* tetragonal lithium magnesium zirconium nitride LiMg3Zr4N8 (P-4m2): r2SCAN bulk modulus B_0 185 GPa
* trigonal potassium silicide KSi2 (P-3m1): r2SCAN+rVV10 ρ 2.10 g/cc, E_coh per atom 3.54 eV per atom, electronic DOS g(E_F) 0.305 per eV per atom